{"compound": "La5Pd2Ga", "space_group": "I4/mcm", "method": "r2SCAN", "magnitude of C_Q(Ga) [MHz]": 4.19, "highest-frequency Ga NQR line [MHz]": 2.10}
{"compound": "NaCaRuCl6", "space_group": "P-31c", "method": "r²SCAN+rVV10 shifted to the HSE06 gap", "long-wavelength limit of the optical refractive index n_∞": 1.86, "optical dielectric constant": 3.45, "n(589 nm)": 1.97, "long-wavelength refractive-index anisotropy": 0.009, "birefringence Δn at 589 nm": 0.035, "optical absorption edge at 1 μm⁻¹ (direct transitions only) [eV]": 2.21}